DFT results

B3LYP-D4/C-PCM gives the first intermediate in the aqueous cleavage of the Si-N bond of Si(NH2)3-NHSiH3 (a cluster model of silicon nitride) by HF with H3PO4 (3 further explicit waters, etchant at 1 mol/L, its parts already together, associative path; at this point: adduct) a Si–N distance to the leaving group of 1.716 Å, a d(Si–F) of the new bond of 1.706 Å and a new bond–leaving group bond angle of 92 degrees. r2SCAN ΔSCF on r2SCAN+rVV10 geometries gives a C atom (in C5H9O2; bonded to 3 H and C; one of 3 alike) of reacted tBuCOOH (split into C5H9O2 (on Hf) and H (on O)) on hydroxylated (-111) face of monoclinic-phase HfO$_{2}$ bearing 2.3 terminal and 2.3 bridging OH groups per square nanometer (coverage 0.76 per nm²) (remark: its lab check passed, but had no case like this; other products may be lower) a C 1s binding energy (referenced to the vacuum level of the adsorbate-free surface, calibrated to one measured line) of 290.02 eV. r2SCAN molecular dynamics gives a recoiling C atom in C in Fd-3m (bonded to 4 C, 184-atom cell at 0 K, kicked along [-1 0.19 0], 47° from pointing at a bonded neighbour, on a line that passes 0.7 Å from the C atom 3.5 Å ahead) a maximum kinetic energy of any atom other than the PKA at a recoil energy of 35.7 eV of 4.1 eV. r2SCAN gives interstitial C in CuAl2 in I4/mcm (θ phase structure, 96-site supercell) (remark: leaves out electrons at density maxima between the atoms) a Bader charge on C of -2.62 e. HSE06 predicts that copper substituting for barium in rhombohedral barium titanate (with the pure elements as reservoirs) (remark: not checked against measurements) has a defect formation energy E^f for a mid-gap Fermi level of 6.41 eV, a favored charge state for the Fermi level at the gap center of 0.00 e, a ΔE$_{f}$(q = +1) with the Fermi energy at the VBM of 5.05 eV, a ΔE$_{f}$(q = 0) with the Fermi energy at the VBM of 6.41 eV and a ΔE$_{f}$(q = -1) with the Fermi energy at the VBM of 9.09 eV. r2SCAN + defect scattering theory gives interstitial Cl in Mo5Si3 in I4/mcm (remark: not checked against measurements; a host atom left its site as it relaxed) an average residual resistivity per at.% over crystal directions, dilute limit of 63.0 μΩ cm per at.%, a specific residual resistivity along the a axis (dilute limit) of 54.5 μΩ cm per at.% and a dilute-limit defect resistivity per at.% for current along c of 80.1 μΩ cm per at.%. ωB97M-V//ωB97X-D3(BJ) gives gaseous InMe2(PH3) (name: dimethyl(phosphine)indium) (remark: not checked against measurements) a vertical ionization energy of 6.13 eV, an adiabatic ionization potential of 5.24 eV, a vertical EA of 0.51 eV, an AEA to a weakly bound anionic complex of fragments of 1.14 eV and a vertical detachment energy of the anion (weakly bound fragments) of 1.55 eV. r2SCAN-D4//ωB97X-D3(BJ) predicts that the gas-phase dissociative electron attachment e⁻ + Fe(CO)3(NCMe) → Fe(CO)2(NCMe)⁻ + CO (NCMe: acetonitrile) (remark: not checked against measurements; the double hybrid and the other functionals disagree) has a thermochemical threshold E$_{th}$(0 K) of 0.59 eV. r2SCAN+rVV10 predicts that the etch step (*N)2(*NH)SiF + HF(g) → (*N)2SiF2 + *NH2 (HF breaking the Si-N back bond (to *NH)) on Si$_{3}$N$_{4}$ (amorphous, surface NH$_{2}$: 4.3 nm⁻², surface NH: 4.3 nm⁻²) (at the Si that starts bonded to F at 1.61, N at 1.70, N at 1.78 and N at 1.82 Å, whose 1.70 Å bond breaks, 1.16 nm² cell) (remark: not checked against measurements; one patch of a glass that a learned potential made; one site of one small amorphous model; the surface is metastable, as it has a lower form) has an E$_{ads}$ = E(surface + reactant) − E(surface) − E(reactant) of -0.62 eV. LAK with a full core hole on r2SCAN geometries predicts that an O atom (neighbours Ga at 1.86 Å (which has 5 O), Ga at 1.89 Å (4 O), Ga at 1.91 Å (5 O); 2.31 Å from the defect) at an O vacancy (charge +2; the missing O was bonded to 4 Ga; nearest metals Ga at 1.9 Å, Ga at 2.1 Å, Ga at 2.4 Å, Ga at 2.6 Å and Ga at 3.1 Å) in amorphous Ga$_{2}$O$_{3}$ (1 eV broadening, energy scale calibrated to ZnO's measured peak) (remark: such values missed their lab check; a learned potential made the glass) has an oxygen K-edge XAS onset (0.25 Mb cross-section threshold) of 533.07 eV, an absorption-weighted mean photon energy ⟨E⟩ at the O K edge from 528 to 548 eV of 538.97 eV and an O K-edge XAS peak position (only peak) of 534.8 eV. r2SCAN with semicore states predicts that an In atom (bonded to 5 O at 2.07 to 2.20 Å) in amorphous 2:1:1 indium-gallium-zinc oxide (defect-free, quenched sample 5) (remark: such values missed their lab check, which had only other elements; a learned potential made the glass) has a C_Q(¹¹⁵In) of 188 MHz. ωB97M(2)//PBE0-D3(BJ) predicts that gaseous FeBr (remark: a ground state's spin is unsure) has an energy of the sextet relative to the quartet of 1.2 kJ/mol.